DFT results

We ran r2SCAN+rVV10 on EuCl3 (space group P21/m) and found that its 44 component of the elastic stiffness tensor in Voigt notation is 27.8 GPa, its 55 component of the elastic stiffness tensor in Voigt notation is 15.2 GPa, its 66 component of the elastic stiffness tensor in Voigt notation is 28.1 GPa, its 15 component of the elastic stiffness tensor in Voigt notation is 0.2 GPa, its 25 component of the elastic stiffness tensor in Voigt notation is 1.7 GPa and its 35 component of the elastic stiffness tensor in Voigt notation is 1.5 GPa.
When Co3 Zn2 (space group R3̄m) is calculated with r²SCAN, the 11 component of the elastic stiffness tensor in Voigt notation is 300 GPa, the 12 component of the elastic stiffness tensor in Voigt notation is 109 GPa, the 13 component of the elastic stiffness tensor in Voigt notation is 89.6 GPa, the 33 component of the elastic stiffness tensor in Voigt notation is 285 GPa, the 44 component of the elastic stiffness tensor in Voigt notation is 53.4 GPa and the 14 component of the elastic stiffness tensor in Voigt notation is -36.8 GPa.
When K4EuP2S8 (space group Ibam) is calculated with r2SCAN+rVV10, the 44 component of the elastic stiffness tensor in Voigt notation is 16.1 GPa, the 55 component of the elastic stiffness tensor in Voigt notation is 19.7 GPa and the 66 component of the elastic stiffness tensor in Voigt notation is 10.1 GPa.
When Au4 In4 La3 (space group Immm) is calculated with r²SCAN, the 44 component of the elastic stiffness tensor in Voigt notation is 34.2 GPa, the 55 component of the elastic stiffness tensor in Voigt notation is 18.7 GPa and the 66 component of the elastic stiffness tensor in Voigt notation is 41.8 GPa.
When scheelite cerium orthoniobate is calculated with r2SCAN+U (remark: elastically unstable), the 16 component of the elastic stiffness tensor in Voigt notation is -42.9 GPa.
We ran r2SCAN+U on Ba2Nd2Fe4O11 (space group Cmmm) and found that its 44 component of the elastic stiffness tensor in Voigt notation is 80.5 GPa, its 55 component of the elastic stiffness tensor in Voigt notation is 118 GPa and its 66 component of the elastic stiffness tensor in Voigt notation is 78.4 GPa.
We ran r2SCAN+rVV10 on C₂₁H₂₅NO₆ (space group P1) and found that its 45 component of the elastic stiffness tensor in Voigt notation is 0.2 GPa, its 46 component of the elastic stiffness tensor in Voigt notation is 0.1 GPa and its 56 component of the elastic stiffness tensor in Voigt notation is 1.3 GPa.
When As1 O4 Ta1 (space group P1̄) is calculated with r²SCAN, the 11 component of the elastic stiffness tensor in Voigt notation is 129 GPa, the 12 component of the elastic stiffness tensor in Voigt notation is 34.1 GPa, the 13 component of the elastic stiffness tensor in Voigt notation is 35.1 GPa, the 22 component of the elastic stiffness tensor in Voigt notation is 154 GPa, the 23 component of the elastic stiffness tensor in Voigt notation is 9.6 GPa and the 33 component of the elastic stiffness tensor in Voigt notation is 96.1 GPa.
We ran r²SCAN on Rb2Gd4Cu4S9 (space group C2/m) and found that its 46 component of the elastic stiffness tensor in Voigt notation is -0.1 GPa.
When Cu1 Si2 Sr1 (space group P2₁/m) is calculated with r²SCAN, the 46 component of the elastic stiffness tensor in Voigt notation is 2.3 GPa.
When Rh1 Ti1 Zr1 (space group Imma) is calculated with r²SCAN, the 11 component of the elastic stiffness tensor in Voigt notation is 232 GPa, the 12 component of the elastic stiffness tensor in Voigt notation is 72.7 GPa, the 13 component of the elastic stiffness tensor in Voigt notation is 140 GPa, the 22 component of the elastic stiffness tensor in Voigt notation is 332 GPa, the 23 component of the elastic stiffness tensor in Voigt notation is 110 GPa and the 33 component of the elastic stiffness tensor in Voigt notation is 261 GPa.
We ran r²SCAN on Ga3 Sc4 (space group R3̄) and found that its 11 component of the elastic stiffness tensor in Voigt notation is 152 GPa, its 12 component of the elastic stiffness tensor in Voigt notation is 55.8 GPa, its 13 component of the elastic stiffness tensor in Voigt notation is 40.7 GPa, its 33 component of the elastic stiffness tensor in Voigt notation is 139 GPa, its 44 component of the elastic stiffness tensor in Voigt notation is 37.2 GPa and its 14 component of the elastic stiffness tensor in Voigt notation is -9.2 GPa.
When B6 Gd1 H24 K3 (space group P2₁/c) is calculated with r²SCAN, the 44 component of the elastic stiffness tensor in Voigt notation is 8.1 GPa, the 55 component of the elastic stiffness tensor in Voigt notation is 6.4 GPa, the 66 component of the elastic stiffness tensor in Voigt notation is 9.2 GPa, the 15 component of the elastic stiffness tensor in Voigt notation is -0.3 GPa, the 25 component of the elastic stiffness tensor in Voigt notation is 0.6 GPa and the 35 component of the elastic stiffness tensor in Voigt notation is 0.5 GPa.
When Au3 La1 Sr1 (space group Cmcm) is calculated with r²SCAN, the 44 component of the elastic stiffness tensor in Voigt notation is 18.1 GPa, the 55 component of the elastic stiffness tensor in Voigt notation is 28.3 GPa and the 66 component of the elastic stiffness tensor in Voigt notation is 15.5 GPa.
When Bi1 La1 O6 Sn1 (space group P3̄1c) is calculated with r²SCAN, the 11 component of the elastic stiffness tensor in Voigt notation is 230 GPa, the 12 component of the elastic stiffness tensor in Voigt notation is 121 GPa, the 13 component of the elastic stiffness tensor in Voigt notation is 89.4 GPa, the 33 component of the elastic stiffness tensor in Voigt notation is 143 GPa, the 44 component of the elastic stiffness tensor in Voigt notation is 56.9 GPa and the 15 component of the elastic stiffness tensor in Voigt notation is 18.0 GPa.
We ran r2SCAN+rVV10 on 2,3-dihydroxysuccinic acid (space group P1̄) and found that its 11 component of the elastic stiffness tensor in Voigt notation is 65.4 GPa, its 12 component of the elastic stiffness tensor in Voigt notation is 28.3 GPa, its 13 component of the elastic stiffness tensor in Voigt notation is 26.7 GPa, its 22 component of the elastic stiffness tensor in Voigt notation is 39.1 GPa, its 23 component of the elastic stiffness tensor in Voigt notation is 21.1 GPa and its 33 component of the elastic stiffness tensor in Voigt notation is 50.7 GPa.